Calculated properties

[DFT-PBEsol] ordered MgS0.6Te0.4 (I-4m2, #119), (100) surface, 8.6 Å film: ionization potential (IP) = 5.47 eV
[DFT-PBE] AlAs2Ga2Sb (I-4m2, #119), (100) surface, 8.4 Å film: ionization potential (IP) = 4.79 eV